B2 Nb1 Ni2 in I4/mmm
functional: r²SCAN
formation enthalpy: -0.55 eV per atom

Rh1 Te2 Tl1 in P-3m1
functional: r²SCAN+rVV10
G-modulus: 23 GPa
elastic modulus: 60 GPa

MgBeSi2P4 in I-4
functional: strained cells' levels (r²SCAN, without spin-orbit coupling)
conduction-band deformation potential: 3.4 eV

BaSbTe3 in P212121
functional: HSE06
calculated minimum vertical gap between the valence and conduction bands: 1.16 eV
calculated Eg^SOC: 0.81 eV
density: 5.80 g/cm³
energy above the lowest-energy combination of other phases: -10 meV atom⁻¹